Calculated properties

[DFT-r2SCAN] BeZnTe₂ (Cm), neutral Te monovacancy (site 3 of 4), periodic cell with 32 atoms: average outward displacement of the defect's nearest neighbors = -0.106 Å, maximum atomic displacement in the host lattice = 0.837 Å
[DFT-r2SCAN] Mg₄Rh₃Ni (R-3m), neutral Rh monovacancy (8-fold site), periodic cell with 32 atoms: average outward displacement of the defect's nearest neighbors = -0.024 Å, maximum atomic displacement in the host lattice = 0.029 Å
[DFT-r2SCAN] Zr₄InGeN₂ (P-6m2), neutral In monovacancy, periodic cell with 32 atoms: average outward displacement of the defect's nearest neighbors = -0.013 Å, maximum atomic displacement in the host lattice = 0.081 Å
[DFT-r2SCAN] Sr₂Ni₄GeSi (P-3m1), neutral Ni monovacancy (next to 3 Ge and 3 Ni), periodic cell with 32 atoms: average outward displacement of the defect's nearest neighbors = -0.005 Å, maximum atomic displacement in the host lattice = 0.136 Å
[DFT-r2SCAN] Fe3Co4Pt2Ni (P4mm), neutral Co vacancy (site 4 of 4), 40-atom cell (remark: doubtful: the result may have an error that comes from the set-up or the analysis): average outward displacement of the defect's nearest neighbors = -0.046 Å
[DFT-r2SCAN] ordered Cd₀.₇₅Zn₀.₂₅S (Pm), neutral S monovacancy (site 3 of 8), periodic cell with 32 atoms: average outward displacement of the defect's nearest neighbors = -0.081 Å, maximum atomic displacement in the host lattice = 0.687 Å
[DFT-r2SCAN] Pd7Au2 (P-31m), neutral Pd-on-Au antisite, 27-atom cell: average outward displacement of the defect's nearest neighbors = -0.013 Å, maximum atomic displacement in the host lattice = 0.021 Å
[DFT-r2SCAN] Y₅ZrSb₆ (C2/m), neutral Y monovacancy (site 1 of 3), periodic cell with 36 atoms: average outward displacement of the defect's nearest neighbors = -0.029 Å, maximum atomic displacement in the host lattice = 0.072 Å
[DFT-r2SCAN] CaLa₄Te₅ (I4/mmm), neutral antisite La on the Te sublattice (next to 4 Ca and 2 La), periodic cell with 50 atoms: average outward displacement of the defect's nearest neighbors = 0.161 Å, maximum atomic displacement in the host lattice = 0.568 Å
[DFT-r2SCAN] Mg₅Ni₃O₈ (R-3m), neutral Mg monovacancy (site 3 of 3), periodic cell with 32 atoms: average outward displacement of the defect's nearest neighbors = 0.178 Å, maximum atomic displacement in the host lattice = 0.238 Å
[DFT-r2SCAN] Cd₂Hg₃Zn₂Te₇ (Cm), neutral Te monovacancy (site 3 of 7), periodic cell with 42 atoms: average outward displacement of the defect's nearest neighbors = 0.098 Å, maximum atomic displacement in the host lattice = 1.903 Å
[DFT-r2SCAN] Sc₆In₂O (Fm-3m), neutral O monovacancy, periodic cell with 36 atoms: average outward displacement of the defect's nearest neighbors = 0.015 Å, maximum atomic displacement in the host lattice = 0.015 Å